First-principles data

Calculations on the aqueous cleavage of the Si-O bond of Si(CH₃)₂-O in the ring Si(CH₃)₂O(SiH₂O)₃ (a cluster model of a low-k organosilicate) by HF₂⁻ (extra explicit waters: 3, etchant: 1 M, mechanism: associative) with ωB97M-V/C-PCM//B3LYP-D4 (remark: this method missed its lab check; the change with temperature is unreliable) yield a log10 of the Eyring rate per bond in s⁻¹ (80 °C, 1 mol/L of etchant) of -0.5.